Compound	Space group	Case	Functional	Remark	Result
PdNi	-	(100) film, t_film ≈ 13 Å, surface ∥ parent {111}_cubic	PBE	-	work function 5.05 eV
BaAsBr	Cc	-	PBEsol	-	shortest distance between two atoms 2.741 Å
ordered Sc0.25Al0.75N	P3m1	(11-20) facet, 8.0 Å thick film	r2SCAN+rVV10	-	calculated smallest direct gap 2.891 eV
Ti2SiGeO8	Immm	-	r2SCAN	-	mean distance from Si to its 6 nearest neighbours 1.810 Å
PdPt	P4/nmm	(100) facet, 4.1 Å thick film	EAM (force field)	-	surface energy 2.22 J/m²
CaZn2Sb2	P-3m1	neutral vacant Zn site, calculated in a cell of 30 atoms	PBEsol	-	mean outward shift of the defect site's first shell of neighbours -0.117 Å; largest shift of a host atom 0.172 Å
ordered Ba0.75Sr0.25	Fm-3m	(110) facet, 13.7 Å thick film	PBEsol	-	work function 2.49 eV
BiP2V3C6	-	sheet	LDA	doubtful	ionization potential 6.06 eV
LiCa3	Pm-3m	-	PBEsol	-	density 1.462 g/cm³; mean distance to the nearest neighbour 3.710 Å; lattice constant a 5.247 Å; mean distance from Ca to its 12 nearest neighbours 3.710 Å; mean distance from Li to its 12 nearest neighbours 3.710 Å
Zr2Pt2GeSi	R3m	(11-20) surface, 8.7 Å film	PBEsol	doubtful: the gap is so narrow that the bands may be crossed or inverted	calculated smallest direct gap 0.150 eV
Li2Si	R-3m	substitutional In on the Si site, 1/8 substitution	r2SCAN+D3(BJ)	-	density of states within about 0.4 eV of the Fermi level 0.177 states/eV per atom
anatase-type ZrO2	-	(001) facet, 13.3 Å thick film	SCAN	-	ionization potential 6.18 eV
Ta3CN2	Cm	(010) facet, 8.9 Å thick film	PBEsol	-	mean distance to the nearest neighbour 2.128 Å; distance between the film's outermost nuclei 7.228 Å; shortest distance between two atoms 2.003 Å
BaCO3	R3m	(11-20) surface, 10.8 Å film	r2SCAN+rVV10	doubtful: it includes the strain energy of another functional's geometry	surface energy 0.63 J/m²
anduoite (RuAs2)	-	(100) facet, 5.4 Å thick film	PET-MAD-S 1.6 (machine-learned potential)	-	surface energy 2.08 J/m²
AlW2Mo3	Pm	-	PBEsol	-	density of states within about 0.4 eV of the Fermi level 0.550 states/eV per atom; energy of mixing from WMo and AlMo in the P2/m structure -8.906 meV/atom
In3Al5N8	Pm	neutral N vacancy (site 6 of 8), 32-atom cell	PBE	-	calculated gap between filled and empty levels 0.000 eV
Sn2SSe	Pmc21	sheet, 3 layers	rev-vdW-DF2	-	mean electron effective mass 0.17 electron masses
HfVSe4	P2/m	sheet, number of layers: 2	PBE+D3(BJ)	-	cleavage energy 0.55 J/m²
MgZn2O3	P3m1	-	MACE-MPA-0 (machine-learned potential)	-	volume 12.4 Å³ per atom
ordered Si0.5Ge0.5	P-3m1	(11-20) facet, 11.9 Å layer with hydrogen surface passivation	HSEsol	-	electron affinity 3.37 eV
CdSiCTe	P3m1	(11-20) facet, 5.8 Å thick film	PET-OMat-S (machine-learned potential)	-	surface energy 0.35 J/m²
Au3Li	Pm-3m	-	PBEsol	doubtful	density of states within about 0.2 eV of the Fermi level 0.248 states/eV per atom
In3GaTe2Se2	Cm	sheet, 1L	PBE+D3	-	calculated band gap 1.26 eV